Calculated properties

## In4SbBi3 [Pmma], Pmma order with 50% unlike pairs
HSE results
remark: doubtful: it includes the strain energy of another functional's geometry
energy relative to the Pmma ordering with 25% unlike pairs: 9.000 meV atom⁻¹